crystal & space group & case & method & remark & result \\
\hline
Al$_7$Au$_3$Ca & R$\bar{3}$c & (0001) slab, terminated by Ca over 3 Al and, on the other side, terminated by 3 Al over Au$_3$Al & DFT (r2SCAN) & - & mean surface energy 1.39 J/m²; mean tensile surface stress averaged over directions 0.3 N/m \\
InY$_3$O$_6$ & R$\bar{3}$ & Cl substituting for O, at (0.03, 0.21, 0.4), Wyckoff 18f & r²SCAN with HSE06 band edges & - & unpaired electrons (charge +1) 0.00; unpaired electrons (charge 0) 1; unpaired electrons (charge -1) 0.00 \\
CdTlClF$_2$ & P4mm & - & r²SCAN+rVV10 & - & volume 20.7 Å³ per atom \\
BaHfB$_2$O$_6$ & R$\bar{3}$c & O self-interstitial & r²SCAN with HSE06 band edges & further charges may be stable & transition level above valence band (+1/0) 0.70 eV; transition level below conduction band (+1/0) 5.89 eV; transition level above valence band (0/-2) 2.17 eV; transition level below conduction band (0/-2) 4.43 eV \\
baddeleyite-type HfO$_2$ & - & defect pair of Y substituting for Hf and Y substituting for Hf & PBE0 & - & binding energy (positive if they attract) (Y_Hf(0) + Y_Hf(0) → Y_Hf–Y_Hf(0)) 0.33 eV; binding energy (positive if they attract) (Y_Hf(-1) + Y_Hf(0) → Y_Hf–Y_Hf(-1)) 0.14 eV; binding energy (positive if they attract) (Y_Hf(-1) + Y_Hf(-1) → Y_Hf–Y_Hf(-2)) -0.19 eV \\
CaBr2·6H2O & P321 & self-trapped hole & r²SCAN+rVV10 & - & trapping energy 0.91 eV; level above valence band 2.58 eV; distortion energy 1.67 eV; hopping barrier 0.13 eV \\
InGaZnO4 & P2/m & Mg on Zn's site next to a vacancy of In, an ordered alloy & hybrid DFT (HSE06) & Mg_Zn–v_In(-2) can rearrange into a lower defect; Mg_Zn–v_In can rearrange into a lower defect & net spin moment (charge -2) 1 μB \\
2H-MoS$_2$ & - & defect pair of N substituting for S and Cl substituting for S & DFT (r2SCAN) & - & lowest energy found relative to the nearest pair (charge 0, 4.44 Å apart) 0.26 eV; lowest energy found relative to the nearest pair (charge 0, 4.77 Å apart) 0.51 eV \\
YbEuH$_2$I$_2$ & P4mm & - & hybrid DFT (HSE06) & - & calculated layer band gap 2.59 eV \\
CaSnB$_2$O$_6$ & R$\bar{3}$ & vacant Ca site & r²SCAN with HSE06 band edges & - & zero phonon line (electron capture at charge -1) 3.75 eV; relaxation energy (electron capture at charge -1) 1.40 eV; mean phonon energy (electron capture at charge -1) 86 meV; lower bound on the Huang Rhys factor (electron capture at charge -1) 16.2; classical barrier to nonradiative capture (electron capture at charge -1) 0.99 eV; emission peak if radiative (electron capture at charge -1) 2.35 eV \\
SnCa$_2$O$_4$ & Pbam & (111) slab, terminated by 2 O over CaO, from the bulk band edges & hybrid DFT (HSE06) & - & electron affinity 1.70 eV \\
Ti2BN & Cmcm & (010) surface, ending in TiN over TiN and, on the other side, ending in Ti over B & DFT (r2SCAN) & - & mean surface energy 2.01 J/m²; mean tensile surface stress averaged over directions 4.4 N/m \\
SnGe$_3$ & P$\bar{4}$m2 & isolated Sr solute atom & DFT (r2SCAN) & it replaces Ge & heat of solution at saturation 2.65 eV; change of volume 10.6 Å³ per solute atom \\
CuBeGaSe3 & Cm & Mg on Cu's site, in the growth that favours it most & r²SCAN with HSE06 band edges & - & formation energy with Fermi level in mid gap 0.82 eV \\
SrGeO$_3$ & P$\bar{1}$ & neutral vacant O site, Wyckoff 2i, x = 0.04, y = 0.41, z = 0.4, oxygen-rich growth & DFT (r2SCAN) & - & formation energy 3.51 eV \\
MgPb$_2$TeO$_6$ & Fm$\bar{3}$m & (110) slab, terminated by 2 O over Pb$_2$MgTeO$_2$ & DFT (r2SCAN) & - & tensile surface stress averaged over directions 0.9 N/m \\